DFT results

Task: estimate the r2SCAN molecular dynamics result for the recoil ejection of OH from the surface of hydroxylated m-HfO₂(1̄11) (2.3 terminal + 2.3 bridging OH nm⁻²) (entire OH fragment knocked perpendicularly away from the surface, initially held by 2 O–Hf bonds with its O atom 1.22 Å lower than the highest atom, lateral cell area 1.31 nm², 0 K) (remark: not checked against measurements).
Answer: estimated outward translational kinetic energy of emitted OH far from the surface, given a recoil of 8.009 eV 0.32 eV and estimated outward translational kinetic energy of emitted OH far from the surface, given a recoil of 9.792 eV 2.32 eV